First-principles data

monoclinic ordered Mg0.8Zn0.2O in C2/m, monoclinic, Mg antisite on the Zn site, in the growth that favours it most
functional: r2SCAN with HSE06 band edges
remark: Its formation energy is below zero at every Fermi level, so either the crystal takes up this defect in bulk, or a competing phase that would limit it isn't listed
defect formation energy at the valence band maximum (q = 0): -0.28 eV

C-type Lu2Si2O7, substitutional F on the O site, site 2c at 0 0 0.5, in the growth that favours it most
functional: r2SCAN with HSE06 band edges
defect formation energy at the valence band maximum (q = +1): -2.93 eV
defect formation energy at the valence band maximum (q = -1): 6.95 eV

Al4SnO7 in Pmn21, Si on Al's site, site 4b at 0.12 0.17 0
functional: DD-RSH-CAM
ε(0/+) − E_v: 4.82 eV
E_c − ε(0/+): 1.40 eV

HfO2 in Pca21, Sc on Hf's site next to Ta on Hf's site
functional: HSE06
remark: some electrons of Sc_Hf–Ta_Hf(-4) may be the host's own
total magnetization for charge state q = -4: 0 μ_B

coesite (SiO2) in C2/c, F on O's site, site 8f at 0.21 0.46 0.98
functional: r2SCAN with HSE06 band edges
ε(0/+) − E_v: 5.29 eV
E_c − ε(0/+): 2.42 eV
ε(-/0) − E_v: 5.45 eV
E_c − ε(-/0): 2.25 eV

defect chalcopyrite Al2ZnTe4, (103) facet, terminated by half a layer of Al over Te and Zn and, on the other side, terminated by half a layer of Al over Te and Al
functional: r2SCAN+rVV10
average surface energy: 0.63 J/m^2
directionally averaged mean tensile surface stress f: 0.1 N/m

β-Ga2O3, Ga-vacancy-assisted migration of Ga-site Y, q=-3
functional: HSE06
remark: r2SCAN's barrier changed by +0.34 eV from the smaller supercell to the larger, so it may not be converged in the cell's size; In r2SCAN a form with the empty site further from the guest, or the host further rearranged, lies up to 0.2 eV below the lowest compact form; r2SCAN's value in the smaller cell, where this and the later corrections are taken, differs from the larger cell's by 0.34 eV; this method missed its lab check
E_m along [0 1 0]: 1.82 eV

orthorhombic SrLaPd intermetallic in Cmcm, orthorhombic
functional: r2SCAN+rVV10
d_NN(Pd–Pd): 2.98 Å
NN La–Pd separation: 3.01 Å
NN Sr–Pd separation: 3.30 Å

Sr2CaIrO6 in P21/c, (10-1) surface, ending in O over O
functional: r2SCAN
outward relaxation of surface O atoms relative to the slab center: -0.25 Å

NdAg2Ge2 in I4/mmm, (103) surface, ending in Ag over Ge
functional: r2SCAN
E_vac − E_F: 4.04 eV

half-Heusler RuNbSb in F-43m, cubic, (100) facet, terminated by half a layer of Ru over NbSb, from the bulk band edges
functional: HSE06
CBM depth below vacuum: 3.39 eV

orthorhombic Si2N2O in Cmc21, orthorhombic, vacancy–F complex (V_N–F_O)
functional: r2SCAN
remark: F_O–v_N(0) can rearrange into a lower defect; F_O–v_N can rearrange into a lower defect; v_N can rearrange into a lower defect
pairing energy (positive means attraction) for F_O (q = +1) + V_N (q = -1) ⇌ (F_O–V_N) (q = 0): 1.93 eV

zinc-blende GaAs in F-43m, Pt on Ga's site
functional: DD-RSH-CAM
spectral width of the emission at T = 300 K (h⁺ capture, initial q = -1): 0.25 eV

cubic Y2O3 in Ia-3, cubic, Zr–Ca complex (Zr_Y–Ca_Y)
functional: PBE0
ε(0/+) − E_v: 0.78 eV
ε(-/0) − E_v: 5.81 eV
ε(2-/-) − E_v: 5.97 eV

hexagonal ZrRhSn intermetallic in P-62c, hexagonal, neutral Rh-site vacancy, site 2b at 0 0 0.25, Rh-rich
functional: r2SCAN
energy of formation with atoms fixed at their unrelaxed positions: 2.46 eV
change in total magnetic moment: 0.0 μ_B

zinc-blende GaSb, vacancy–Be complex (V_Sb–Be_Ga)
functional: HSE06
remark: the host may rearrange around Be_Ga–v_Sb(-2); shallow levels aren't counted
lowest stable charge state: -2 e